Calculated properties

Task: estimate the PBEsol on HSE06 geometries result for the Na-Na pair (Na_Mg–Na_Mg) in magnesium oxide (space group Fm-3m) (charge -1, spin 1/2, about C2v symmetry, nucleus: Mg with 6 O at 2.09 to 2.11 Å, 3.43 Å from the atom with the most spin, mean of 2 alike) (remark: HSE06, which gave the structure, may spread the hole too far; the isotropic part lacks core polarization).
Answer: ²⁵Mg isotropic hyperfine coupling constant 0.70 MHz and b(²⁵Mg) = (A∥ − a)/2 -0.07 MHz